First-principles data

Formula & Space group & System & Functional & Remark & Result \\
\hline
amorphous Ga-Zn oxide (Ga:Zn = 1:5) & - & Ga atom (with a share of the trapped electrons; neighbours O at 1.93, 1.99, 2.01 and 2.08 Å; nearest metal Zn at 2.39 Å; 2.26 Å from the defect) at an O vacancy holding one H (charge -1; as H on metal; the missing O was bonded to 1 Ga and 3 Zn; nearest metals Zn at 1.4 Å, Zn at 1.9 Å, Zn at 2.0 Å, Ga at 2.3 Å and Zn at 3.3 Å) & HSE06 on r²SCAN geometries & such values missed their lab check; a learned potential made the glass; it may ionize in a larger cell; metals trap two of the electrons, and in HSE06 such forms are almost never as stable as charge +1 & quadrupole coupling C_Q of ⁷¹Ga -22.1 MHz; field-gradient asymmetry η 0.59 \\
the reaction WOF4(g) + 5 SiH4(g) → WSi2(s) + 2 SiF2(g) + SiO(g) + 10 H2(g) & - & - & ωB97M-V with measured sublimation enthalpies and rev-vdW-DF2's formation energy of the solid & this method missed its lab check & reaction enthalpy at 298 K -1.17 eV \\
Si–H bond-breaking reaction of SiGe with HF in aqueous media (cluster model: Si(GeH3)F2–H) & - & 3 further explicit waters, etchant at 1 mol/L, associative path & r²SCAN-D4/SMD//B3LYP-D4 & this method missed its lab check & Gibbs energy of the reactant complex relative to the separated reactants (25 °C) 27.2 kJ/mol; Gibbs energy of the intermediate relative to the separated reactants (adduct, 25 °C) 11.5 kJ/mol; Gibbs energy of the second transition state relative to the separated reactants (Si-H breaks and H transfer, 25 °C) 34.3 kJ/mol; Gibbs energy of the product complex relative to the separated reactants (25 °C) -80.9 kJ/mol \\
aqueous [Cu(NCS)(H2O)3] & - & distorted tetrahedral, singlet, ligand bound by 1 N; ligand, in any protonation state: thiocyanate & B3LYP-D4/C-PCM with no outer waters & - & bond length from Cu to the ligand's N 1.878 Å; shortest bond length from Cu to water 2.206 Å; longest bond length from Cu to water 2.232 Å \\
Ni3Al & Pm-3m & Cl trapped at a vacancy of Ni, Cl next to 4 Ni and 4 Al & r²SCAN+rVV10 on rescaled r²SCAN geometries & not checked against measurements; run without spin, though r2SCAN would give the crystal moments; the small cell strains the interstitial, raising its energy & binding energy of interstitial Cl to the vacancy (positive if they attract, without zero-point energy) 3.67 eV; binding energy of interstitial Cl to the vacancy (positive if they attract, with zero-point energy from r2SCAN) 3.69 eV \\
TiO2 in the rutile structure & - & (001) film strained 25% of the way to the lattice of RuO2, space group P42/mnm, the ideal rutile cell's axes a ≤ b, single domain at 0 K and fixed strain & DFT (PBEsol) & the same calculation in r2SCAN+rVV10 missed its lab check; undoped rutile TiO2 comes out much too soft & permittivity between fields of ±1 MV/cm (normal to the film) 370; polarization induced by 1 MV/cm (normal to the film) 32.64 μC/cm²; energy density stored at 1 MV/cm (normal to the film) 11.55 J/cm³ \\
single N-for-O substitution in an amorphous oxide with cation composition In:Ga:Zn = 1:1:4 & - & mean over sites & HSE06 hybrid DFT & a learned potential made the glass; not checked against measurements, and a related check on crystals missed; the RPA puts such levels lower in energy & transition level below conduction band (+1/-1) 0.80 eV \\
A-type lanthanum sesquioxide & - & H substitutional on O (HO), on the 1a site with 6 La + 6 O neighbours at a mean 2.94 Å & HSE06 hybrid DFT & a lower state may be missing; a further charge may be stable; this method missed its lab check & highest stable charge 1 e \\
gas-phase dissociative electron attachment e⁻ + MeNH2 → CH3 + NH2⁻ & - & parent molecule: methylamine & r²SCAN-D4//ωB97X-D3(BJ) & not checked against measurements & thermochemical threshold energy at 0 K 2.70 eV \\
SiH2N(C(CH3)(NCH3))(CH3) adsorbed on Si-terminated NiSi2(111) & - & - & rev-vdW-DF2 & - & shortest bond from adsorbate N to surface Si 1.89 Å; shortest bond from adsorbate Si to surface Si 2.33 Å; longest C-N bond length within the adsorbate 1.48 Å; C-C bond length within the adsorbate 1.50 Å; N-Si bond length within the adsorbate 1.82 Å; longest Si-H bond length within the adsorbate 1.50 Å \\
Mg–Mo pair (neutral atoms, isolated) & - & lowest electronic state found, spin-unrestricted & scalar-relativistic MP2 & less sure, as one determinant describes the pair poorly; unlike r2SCAN's & net number of unpaired spins (1.8 Å apart) 6 \\
gas-phase protolysis Ir(MeCp)(cod) + HI → Ir(cod)I + MeCpH & - & MeCpH: 1-methylcyclopentadiene, cod: 1,5-cyclooctadiene & ωB97X-D3(BJ) & - & reaction entropy at 298 K and 1 bar 53.8 J/(mol K); zero-point contribution to the reaction enthalpy 9.3 kJ/mol \\
amorphous phase of In-Ga-Zn-O with 4:1:1 cation stoichiometry & - & O atom (bonded to 2 Ga and 1 Zn; 2.28 Å from the defect) at an O vacancy (charge +2; the missing O was bonded to 3 In and 1 Ga; nearest metals In at 2.2 Å, Ga at 2.2 Å, In at 2.4 Å, In at 2.7 Å and Zn at 3.0 Å) & HSE06 on r²SCAN geometries & such values missed their lab check; a learned potential made the glass; includes a lasting rearrangement of the glass & quadrupole coupling C_Q of ¹⁷O 4.83 MHz \\
rearranged form of bare β-Ga2O3(010), after replacing 0.7 O per nm² by 2 Cl each & - & reaction O(surface) + Cl2(g) → 2 Cl(surface) + 1/2 O2(g), 1.37 nm² cell & r²SCAN+rVV10 & not checked against measurements; a rebuilt layer, which a real surface needn't reach & mean reaction energy (from zero up to this coverage) -2.46 eV \\
gas-phase dissociative ionization e⁻ + MoCp2(NH2)2 → MoCp2(NH2)⁺ + NH2 + 2 e⁻ & - & - & B2GP-PLYP-D3(BJ)//ωB97X-D3(BJ) & not checked against measurements & thermochemical threshold energy at 0 K 7.15 eV \\
the gas-phase reaction TiMe(NMe2)3 → Ti(NMe2)3 + Me & - & - & a collision-limit estimate on PBE0-D3(BJ) & not checked against measurements & log10 of an upper bound on the high-pressure rate constant in s⁻¹ (200 °C) -10.8; log10 of an upper bound on the high-pressure rate constant in s⁻¹ (300 °C) -5.8; log10 of an upper bound on the high-pressure rate constant in s⁻¹ (400 °C) -2.3 \\
gas-phase ion-pair formation e⁻ + i-C3F7I → CF3CFI⁻ + CF3⁺ + e⁻ & - & parent molecule: heptafluoro-2-iodopropane & B2GP-PLYP-D3(BJ)//ωB97X-D3(BJ) & not checked against measurements & thermochemical threshold energy at 0 K 10.52 eV \\
a-InGaZnO4 obtained at a quenching rate of 270 K ps⁻¹ & - & Ga atom (neighbours O at 1.77, 1.80, 1.87 and 1.88 Å; nearest metal In at 2.94 Å; 2.42 Å from the defect) at interstitial H (charge +1; as a hydroxyl; nearest metals Ga at 2.4 Å, Ga at 2.6 Å, In at 2.7 Å, In at 2.8 Å and Ga at 2.9 Å) & r²SCAN ΔSCF & not checked against measurements; a learned potential made the glass; without the cell's charged background, about 0.2 eV higher per unit of positive charge & core-level Ga 2p binding-energy shift (relative to its element's mean in the defect-free film) 0.37 eV \\
(101) face of alpha-cristobalite SiO2 carrying 4.9 hydroxyls per square nanometre as single silanols & - & O atom (in C2H7HfO2; bonded to C and Hf; accepting an H bond from O; one of 2 alike) of the adsorbed product of the step O-Hf(OMe)3* → O-HfH(OMe)2* + H2C=O (earlier: Hf(OMe)4 monomer binds at O-H and loses OMe as MeOH), coverage 0.61 per nm² & r²SCAN on r²SCAN+rVV10 geometries & the product may have lower forms & Bader charge of O (ground state) -1.24 e; Bader charge of O (with the core hole, counting its charge) -0.71 e; adsorbate's gain of Bader electrons with the core hole (which overstates the charge transfer) 0.16; range of the initial-state O 1s shifts over the like atoms (highest less lowest) 0.23 eV \\
SrPd2Bi2 & P4/nmm & r2SCAN structure & LAK + Boltzmann transport with a constant mean free path & not checked against measurements; without dispersion, so weakly bound layers or chains may lie too far apart & transverse orbital magnetoresistance Δρ/ρ (averaged over three axes, with field times mean free path at 100 T nm) 3.4 %; transverse orbital magnetoresistance Δρ/ρ (averaged over three axes, with field times mean free path at 1000 T nm) 77 %; longitudinal orbital magnetoresistance Δρ/ρ (averaged over three axes, with field times mean free path at 100 T nm) 1.3 %; longitudinal orbital magnetoresistance Δρ/ρ (averaged over three axes, with field times mean free path at 1000 T nm) 16 % \\
bare Si(100) p(2×2) surface with tilted dimers & - & C atom (in C2H5O; bonded to 2 H, O and C) of reacted Si(OEt)4 (split into C6H15O3Si (on Si) and C2H5O (on Si)), coverage 0.85 per nm² & r²SCAN on r²SCAN+rVV10 geometries & other products may be lower & Bader charge of C (ground state) 0.55 e; Bader charge of C (with the core hole, counting its charge) -0.56 e; adsorbate's gain of Bader electrons with the core hole (which overstates the charge transfer) 0.19 \\
the reaction Ru(chd)(CO)* → Ru(CO)* + chd* on Ru(0001) & - & chd: 1,3-cyclohexadiene & harmonic transition-state theory on optB88-vdW//rev-vdW-DF2 & the same calculation in rev-vdW-DF2 missed its lab check on barriers; close to its periodic image, so may depend on the cell's size; DFT didn't follow the whole path & log10 of the forward rate constant in s⁻¹ (200 °C) 4.8; log10 of the forward rate constant in s⁻¹ (300 °C) 6.2; log10 of the forward rate constant in s⁻¹ (400 °C) 7.2; log10 of the backward rate constant in s⁻¹ (300 °C, per site at unit coverages) 6.5 \\
SiH3I(ads) → SiH2I(ads) + H(ads) on Si-terminated NbSi2(10-12) & - & - & optB88-vdW//rev-vdW-DF2 & not checked against measurements; a bond is so stretched that an adsorbate may be little more than its pieces & reaction energy (each species adsorbed separately) -1.09 eV \\
an isolated pair of neutral Tl atoms & - & lowest electronic state found, spin-unrestricted & scalar-relativistic r²SCAN & - & net number of unpaired spins (1.8 Å apart) 2; net number of unpaired spins (2 Å apart) 2; net number of unpaired spins (2.2 Å apart) 2; net number of unpaired spins (2.4 Å apart) 2; net number of unpaired spins (2.6 Å apart) 2 \\